When Mn3Ni14Be8Si3 (P4/nmm) is calculated with r2SCAN, the formation energy per atom is -0.4 eV atom⁻¹.
When In$_2$NbO$_5$ (Pbcn, #60) is calculated with r2SCAN, the formation energy per atom is -2.2 eV atom⁻¹.
We ran r2SCAN+U+rVV10 on CoSn$_2$O$_2$F$_3$ (P2$_1$/c, #14) and found that its formation energy per atom is -2.1 eV atom⁻¹.
We ran r2SCAN+U on NiTcO$_3$ (R3c, #161) and found that its formation energy per atom is -1.5 eV atom⁻¹.
We ran r2SCAN on GeTcO$_4$ (P2/c, #13) and found that its formation energy per atom is -1.7 eV atom⁻¹.
We ran r2SCAN on Ba$_3$V$_4$Ag$_3$ (Cmcm, #63) and found that its formation energy per atom is 0.1 eV atom⁻¹.
When Sr$_5$Ni$_2$Pd$_{11}$ (R$\bar{3}$m, #166) is calculated with r2SCAN, the formation energy per atom is -0.5 eV atom⁻¹.
We ran r2SCAN+rVV10 on RhTiS$_3$ (P$\bar{3}$1m, #162) and found that its formation energy per atom is -1.1 eV atom⁻¹.